Simulation summary

wurtzite GaN [P63mc], Pt on Ga's site, charge +2, spin 1/2, about Cs symmetry, nucleus: Ga with 4 N at 1.92 to 2.01 Å, 3.28 Å from the atom with the most spin, mean of 2 alike by DD-PBE0 on HSE06 geometries => ⁶⁹Ga quadrupole coupling constant 24.5 MHz, net spin within the atom's Voronoi cell 0.006 electrons
beta-Ga2O3 [C2/m], Ca on Ga's site next to Si on Ga's site, charge +1, spin 1/2, on the Ga site with 4 O at a mean 1.84 Å and the Ga site with 6 O at a mean 2.00 Å, about C1 symmetry, nucleus: Ga with 4 O at 1.81 to 1.91 Å, 1.91 Å from the atom with the most spin by PBEsol on HSE06 geometries => ⁶⁹Ga quadrupole coupling constant 29.3 MHz, net spin within the atom's Voronoi cell -0.004 electrons
α-Al2O3 [R-3c, #167], gallium-for-aluminum substitution complexed with a lanthanum-for-aluminum substitution, charge +2, spin 1, about C1 symmetry, nucleus: Ga with 5 O at 1.82 to 2.13 Å, part of the defect, 2.37 Å from the atom with the most spin by DFT-HSE06 => ⁶⁹Ga quadrupole coupling constant 29.5 MHz, electric field gradient asymmetry parameter 0.73, net spin within the atom's Voronoi cell -0.006 electrons, l = 0 projected spin population in the atom's PAW sphere -0.003 electrons, p-orbital spin population in the atom's PAW sphere -0.007 electrons, d-orbital spin population in the atom's PAW sphere 0.001 electrons
bixbyite In2O3, gallium-for-indium substitution complexed with the fluorine interstitial, charge 0, spin 1/2, on the In site with 6 O at a mean 2.18 Å, about C1 symmetry, nucleus: Ga with 6 O at 1.93 to 2.12 Å, part of the defect, 1.95 Å from the atom with the most spin by r²SCAN on HSE06 geometries => ⁶⁹Ga quadrupole coupling constant -20.8 MHz, net spin within the atom's Voronoi cell -0.009 electrons
Ga1 In1 O4 Zn1 [P2/m, #10], lithium-for-zinc substitution complexed with antisite zinc on the gallium sublattice, Ga and Zn ordered in rows, charge +1, spin 3/2, about C1 symmetry, nucleus: Ga with 5 O at 1.87 to 2.14 Å, 1.91 Å from the atom with the most spin by DFT-HSE06 (remark: the sign means little, as η is near 1) => ⁶⁹Ga quadrupole coupling constant -13.4 MHz, electric field gradient asymmetry parameter 0.91
w-AlN, gallium-for-aluminum substitution complexed with a hafnium-for-aluminum substitution, charge 0, spin 1/2, about C1 symmetry, nucleus: Ga with 4 N at 1.93 to 1.95 Å, part of the defect, 3.14 Å from the atom with the most spin by DFT-HSE06 => ⁶⁹Ga quadrupole coupling constant 6.38 MHz, electric field gradient asymmetry parameter 0.69, net spin within the atom's Voronoi cell 0.009 electrons, l = 0 projected spin population in the atom's PAW sphere -0.001 electrons, d-orbital spin population in the atom's PAW sphere 0.002 electrons